First-principles data

Calculations on Ga2Y2Se [R-3m] with WC (remark: doubtful: it includes the strain energy of another functional's geometry) yield a formation energy of -1.21 eV per atom. Calculations on In2TiZr3Hf2 [Fmmm] with r2SCAN yield a formation energy of -0.22 eV per atom. With PBEsol+D3(BJ), we obtain for Ag2B2SSe3 [C2] (remark: doubtful: it includes the strain energy of another functional's geometry) a formation energy of -0.10 eV per atom. With SevenNet-l3i5+D3(BJ) (machine-learned potential), we obtain for a 2D slab of Ga6Se5S [Cm] (thickness 1 layer) a formation energy of -0.53 eV per atom.